Computed values

We ran r2SCAN on HfSn3Ta2 (P2_12_12_1, no. 19) and found that its density is 12.00 g/cc, its energy above the convex hull of competing phases is 110 meV atom⁻¹, its cohesive energy is 5.40 eV/atom and its N(EF) is 0.52 per eV per atom.
We ran r2SCAN+rVV10 on Cs8STe (Fm-3m, no. 225) and found that its density is 2.64 g/cc, its energy above the convex hull of competing phases is 141 meV atom⁻¹, its cohesive energy is 1.80 eV/atom and its N(EF) is 0.44 per eV per atom.
We ran r2SCAN on Y2Cu3 (Cmce) and found that its density is 6.48 g/cc, its energy above the convex hull of competing phases is 51 meV atom⁻¹, its cohesive energy is 4.18 eV/atom and its N(EF) is 0.72 per eV per atom.
We ran r2SCAN+rVV10 on Ga2HgS2 (C2/m, no. 12) and found that its density is 5.91 g/cc, its energy above the convex hull of competing phases is 79 meV atom⁻¹ and its cohesive energy is 3.13 eV/atom.
When MgNb2O4 (P-31m, no. 162) is calculated with r2SCAN, the density is 5.83 g/cc and the cohesive energy is 6.43 eV/atom.
When O7SSrTa (C2/m, no. 12) is calculated with r2SCAN, the density is 5.35 g/cc, the energy above the convex hull of competing phases is 154 meV atom⁻¹ and the cohesive energy is 5.64 eV/atom.
We ran r2SCAN on YHf3N5 (Cmcm) and found that its density is 10.20 g/cc, its energy above the convex hull of competing phases is 101 meV atom⁻¹ and its cohesive energy is 7.05 eV/atom.
When Ge5Te3 (P2_1/m, no. 11) is calculated with r2SCAN+rVV10, the density is 5.35 g/cc, the energy above the convex hull of competing phases is 55 meV atom⁻¹ and the cohesive energy is 3.47 eV/atom.
We ran r2SCAN+rVV10 on B2Ba3O12Ti3 (P-62m, no. 189) and found that its density is 5.04 g/cc, its energy above the convex hull of competing phases is 22 meV atom⁻¹ and its cohesive energy is 6.69 eV/atom.
When Tm2FeC4 (Ibam) is calculated with r2SCAN, the density is 8.55 g/cc, the energy above the convex hull of competing phases is -3 meV atom⁻¹ and the N(EF) is 0.02 per eV per atom.
We ran r2SCAN on CaF2P2Pt3 (P6_3/mmc, no. 194) and found that its density is 7.81 g/cc, its energy above the convex hull of competing phases is 336 meV atom⁻¹, its cohesive energy is 5.06 eV/atom and its N(EF) is 0.29 per eV per atom.
When CrHfNSe2 (R-3m) is calculated with r2SCAN+rVV10, the density is 7.64 g/cc, the energy above the convex hull of competing phases is 18 meV atom⁻¹ and the cohesive energy is 5.50 eV/atom.
We ran r2SCAN+rVV10 on Mg2Sc2Te5 (P-1) and found that its density is 5.08 g/cc, its energy above the convex hull of competing phases is 32 meV atom⁻¹ and its cohesive energy is 3.96 eV/atom.
When Mn3Fe8O16 (Ama2) is calculated with r2SCAN+U, the density is 4.84 g/cc and the energy above the convex hull of competing phases is 45 meV atom⁻¹.
We ran r2SCAN on BaCr2F12Mn2 (P-4m2, no. 115) and found that its density is 3.71 g/cc and its cohesive energy is 4.75 eV/atom.
When fluorite-type In2Pt is calculated with r2SCAN, the density is 10.73 g/cc, the energy above the convex hull of competing phases is -50 meV atom⁻¹ and the N(EF) is 0.37 per eV per atom. As measured, In2Pt (Fm-3m) has a density of 10.94 g/cm³ (damiaoite, given as specific gravity).
We ran r2SCAN+rVV10 on Cu4SnTe4 (I-4, no. 82) (spin-unpolarized) and found that its density is 7.09 g/cc, its cohesive energy is 3.26 eV/atom and its N(EF) is 0.695 per eV per atom.
We ran r2SCAN on Co3Si (P63/mmc) and found that its density is 8.03 g/cc, its energy above the convex hull of competing phases is 96 meV atom⁻¹, its cohesive energy is 4.86 eV/atom and its N(EF) is 0.57 per eV per atom.
We ran r2SCAN on Ca3S5Zn2 (Pnma, no. 62) and found that its density is 3.12 g/cc, its energy above the convex hull of competing phases is 76 meV atom⁻¹ and its cohesive energy is 4.18 eV/atom.
When Mo2N3V (P2_1/m, no. 11) (spin-unpolarized) is calculated with r2SCAN, the density is 8.29 g/cc, the cohesive energy is 5.83 eV/atom and the N(EF) is 0.266 per eV per atom.
We ran r2SCAN on CuIn2WO4 (R3) and found that its density is 7.85 g/cc, its energy above the convex hull of competing phases is 104 meV atom⁻¹, its cohesive energy is 4.98 eV/atom and its N(EF) is 0.20 per eV per atom.
We ran r2SCAN+rVV10 on K2SnZn (P6_3/mmc, no. 194) and found that its density is 3.34 g/cc, its cohesive energy is 1.92 eV/atom and its N(EF) is 0.01 per eV per atom.
When Ta4C3 (Cmmm) (no spin) is calculated with r2SCAN, the density is 14.62 g/cc, the cohesive energy is 8.47 eV/atom and the N(EF) is 0.341 per eV per atom.
When MgO6SbTa (Pmn2_1, no. 31) is calculated with r2SCAN+rVV10, the density is 6.95 g/cc, the energy above the convex hull of competing phases is 2 meV atom⁻¹ and the cohesive energy is 5.94 eV/atom.